r2SCAN+rVV10 run on non-crystalline Al2O3 carrying 7.2 fluorine atoms per nm² of surface, surface Al atom (bonded to F and 4 O, and to O of the adsorbate; 1.7 Å below the adsorbate-free surface's top heavy atom) beside intact adsorbed iPrOH, coverage 0.90 per nm² (remark: one small patch, and a learned potential made the glass; the surface is metastable, as it has a lower form) finished: bond length Al-F = 1.82 Å, shortest bond length Al-O = 1.84 Å, longest bond length Al-O = 2.12 Å, bond length Al-O (to the adsorbate) = 1.90 Å